Simulation summary

1. CaCsCO₃F (P6̄m2): r2SCAN+D4 static dielectric constant 8.5
2. Pt₃Ti₂ZrSi₃ (P3m1): PBEsol static dielectric constant 22.3
3. PdCs₂F₆ (P3̄m1), at 20 GPa: r2SCAN+D3(BJ)-ATM static dielectric constant 4.7
4. Zn₂BeSeTeS (Cm): PBEsol static dielectric constant 9.9
5. Li2Ca4PNSe2 (I4/mmm): r2SCAN static dielectric constant 43.0
6. Al₃CuP₂Se₂ (P4̄m2), under biaxial strain of +1% in the (001) plane: r2SCAN (remark: doubtful) static dielectric constant 9.3
7. HfBi₂CdO₆ (R3), in the MgBi₂HfO₆ lattice: PBEsol static dielectric constant 29.0
8. Pb₃SrS₄ (R3̄m): PBEsol (remark: doubtful) static dielectric constant 59.8